First-principles data

rhombohedral ordered Sn<sub>0.5</sub>Si<sub>0.5</sub>C (space group R3m) | rev-vdW-DF2 | volume 14 Å³ per atom